[HSE06] HfZrO4 (Cmmm), interstitial F: distance from the F atom to its nearest neighbour, Hf (charge -1) = 2.17 Å
[B2GP-PLYP-D3(BJ)//ωB97X-D3(BJ)] gaseous NbOF3, name: trifluorooxoniobium (remark: not checked against measurements): vertical ionization energy = 13.43 eV, adiabatic ionization energy = 12.41 eV, vertical electron affinity = -0.12 eV, adiabatic electron affinity = 1.03 eV, anion vertical detachment energy = 1.95 eV
[r2SCAN] hexagonal Ru (P6_3/mmc), substitutional Al on the Ru site at the maximum of the generalized stacking fault energy (GSFE) curve for 1/3[-12-10] slip on the (10-10) plane: Bader charge of Al (on the site nearest the fault plane) = 1.91 e, distance from Al to its nearest atom (on the site nearest the fault plane) = 2.543 Å, Bader charge of Al (far from the fault) = 2.04 e, distance from Al to its nearest atom (far from the fault) = 2.664 Å, relaxation volume (far from the fault) = 0.8 Å³
[CCSD(T)//ωB97X-D3(BJ)] gas-phase formation of TiHBr3 and Al(CH3)2Br from TiBr4 and AlH(CH3)2 via ligand exchange (remark: not checked against measurements): reaction enthalpy at 298 K = 7.2 kJ/mol